Simulation summary

When W on Zn's site in MgZn7Se8 (space group F-43m) (an ordered alloy, on the 4b site with 4 Se neighbours at a mean 2.47 Å) is calculated with DFT (r2SCAN) (remark: this charge state isn't settled), the shortest W–Se separation, defect charge +1 is 2.49 angstrom and the off-center displacement of W (charge state +1) is 0.14 angstrom.

We ran hybrid DFT (HSE06) on W on Pb's site in rock-salt PbSe (space group Fm-3m) and found that its shortest W–Se separation, defect charge +1 is 2.63 angstrom and its off-center displacement of W (charge state +1) is 0.05 angstrom.